[r²SCAN+U] FeWO3F2 (Cmcm): F 2p electron count per atom (filled states) = 5.7, F 2p-band center vs. VBM (occupied states) = -4.90 eV
[r2SCAN meta-GGA] La2Ni4Ge3As (P4mm): unscreened Drude ħω_p = 4.20 eV, minimum unscreened ħω_p over polarizations = 3.83 eV, lowest volume plasmon energy Ep = 14.91 eV, solar absorptance αs (opaque) = 48 %, light transmittance τv of a 10 nm layer = 35 %, hyperbolic bandwidth = 0.00 eV
[r2SCAN meta-GGA] YZrAu4Zn2 (P4/mmm): ħω_p = 5.53 eV, root-mean-square Fermi velocity = 6.65 ×10⁵ m/s, ρλ = 11.6 ×10⁻¹⁶ Ω m², minimum plasma frequency = 5.49 eV, max. plasma freq. = 5.61 eV, resistivity–mean free path product along the best axis = 11.4 ×10⁻¹⁶ Ω m²
[r²SCAN+rVV10 shifted to the HSE06 gap] C7H6CuIN4 (C2): direct absorption onset at α = 1 μm⁻¹ = 2.97 eV, calculated offset of the absorption onset above the band gap = 0.11 eV, direct absorption onset at α = 10 μm⁻¹ = 3.04 eV, 589 nm absorption coefficient due to k-conserving transitions = 0.00 per μm, photovoltaic efficiency limit of a 0.5 μm film from direct optical transitions = 4.7 %
[r2SCAN meta-GGA] Ag2Au4Zn (Cmmm): average Bader charge of Ag = 0.12 e, average Bader charge of Au = -0.22 e, average Bader charge of Zn = 0.64 e
[r2SCAN meta-GGA] YMg3Zn8 (P3m1): calculated E_gap = 0.00 eV
[r2SCAN meta-GGA] RbHg2ScF8 (P-1): Sc–F nearest-neighbor distance = 1.99 Å, Hg–F nearest-neighbor distance = 2.11 Å, Rb–F nearest-neighbor distance = 2.71 Å
[r²SCAN+rVV10] La2Ru (C2/m): Fermi-level density of states = 0.64 per eV per atom
[r2SCAN meta-GGA] Mg6Pt5Ga (Immm): electric field gradient (EFG) Vzz at gallium nuclei = 6.34 ×10²¹ V/m², gallium electric field gradient (EFG) asymmetry parameter = 0.92, Ga NQCC (absolute value) = 26.2 MHz, highest-frequency Ga NQR line = 14.8 MHz
[r2SCAN meta-GGA] Ti4Al2CO (P-3m1): perceptual lightness L* = 76, colour parameter a* = -3, colour coordinate b* = 6, chroma C* = 6
[r2SCAN meta-GGA] FeCo4Ir (P4/mmm): shear modulus μ = 111 GPa, Young's modulus = 284 GPa, Poisson's coefficient ν = 0.28, D_calc = 11.3 g cm⁻³, bulk modulus = 216 GPa, universal anisotropy factor AU = 1.1
[r2SCAN meta-GGA] Cu3(PO4)2 (P2_1/c): electron density-of-states effective mass = 8.2 m0, effective density of states in the conduction band at 300 K = 5.9e+20 cm⁻³, energy offset of the next same-spin conduction band = 0.00 eV, ΔE from CBM to opposite-spin CBM = 0.25 eV, hole effective mass = 12 m0, DOS effective mass m*_DOS (holes) = 12 m0
[r2SCAN meta-GGA] Ca3P4 (Fdd2): shear modulus μ = 35.2 GPa, Young's modulus = 86.5 GPa, Poisson's coefficient ν = 0.23, D_calc = 2.59 g cm⁻³, bulk modulus = 53.4 GPa, universal anisotropy factor AU = 0.04
[r²SCAN+rVV10] KTbIn2Cl6 (R3): K 3p electron count per atom (filled states) = 6.0, K 3p-band center vs. VBM (occupied states) = -12.32 eV, Tb 5d electron count per atom (filled states) = 1.7, In 5s electron count per atom (filled states) = 1.9, In 5s-band center vs. VBM (occupied states) = -1.84 eV, In 5p electron count per atom (filled states) = 0.7
[r2SCAN meta-GGA] CaMg5Ag6 (Immm): ρλ along the worst axis = 15.3 ×10⁻¹⁶ Ω m²
[r2SCAN meta-GGA] 4H-BaRuO3 (P63/mmc): electric field gradient (EFG) Vzz at ruthenium nuclei = 3.52 ×10²¹ V/m², ruthenium electric field gradient (EFG) asymmetry parameter = 0.00, Ru NQCC (absolute value) = 39.1 MHz, highest-frequency Ru NQR line = 11.7 MHz
[r2SCAN meta-GGA] V4MoMn5 (P4/mmm): ρλ along the worst axis = 14.8 ×10⁻¹⁶ Ω m², spin polarization of the current = 24 %
[r²SCAN+rVV10] BiCrS2 (P21/m): S 3p electron count per atom (filled states) = 4.7, S 3p-band center vs. EF (occupied states) = -3.70 eV
[r²SCAN+rVV10] SrNiSb (P-6m2): average Bader charge of Sr = 1.40 e, average Bader charge of Ni = -0.51 e, average Bader charge of Sb = -0.89 e
[r2SCAN meta-GGA] Nb2MoRu (P4/mmm): average Bader volume of Nb = 14.0 Å^3, average Bader volume of Mo = 17.5 Å^3, average Bader volume of Ru = 19.3 Å^3
[r2SCAN meta-GGA] Ca8Zn4Ge5Si3O28 (P1): average Bader charge of Ca = 1.65 e, average Bader charge of Zn = 1.32 e, average Bader charge of Ge = 2.43 e, average Bader charge of Si = 3.30 e, average Bader charge of O = -1.45 e
[r2SCAN meta-GGA] MgHf6Rh5 (Immm): mean atomic volume = 17.8 Å³/atom
[r²SCAN+rVV10] Mo2TeSe3 (P3m1): bulk modulus divided by modulus of rigidity = 1.42, compressional wave velocity = 3.63 km/s, S-wave velocity VS = 2.19 km/s, vm = 2.42 km/s, ΘD = 258 K, minimum lattice thermal conductivity = 0.57 W/m-K
[r2SCAN meta-GGA] FeHf8Te6 (Pmmn): net spin moment = 0.00 μB/atom